Calculated properties

A H interstitial in 3C-SiC (F-43m) (3C polytype, charge -1, Td symmetry, local vibrational mode: the only one, 3-fold degenerate) was studied in RPBE at r2SCAN's lattice, where its vibrational frequency in the harmonic approximation equals 1412 cm^-1.